Calculations on a nitrogen–niobium defect pair (Nᵢ–Nb_{Hf}) in monoclinic HfO₂ (P2₁/c) (charge +1, spin 1/2, about C1 symmetry, nucleus: O with 2 Hf at 2.06 Å and 1 Nb at 2.10 Å, 2.6 Å from the atom with the most spin) with r2SCAN on HSE06 geometries (remark: this charge is never the stable one; in a test radical the isotropic part was over 25% off the all-electron value) yield an isotropic hyperfine parameter a for ¹⁷O of -9.08 MHz and an axial component of the ¹⁷O hyperfine tensor, (A∥ − A_iso)/2 of -5.31 MHz.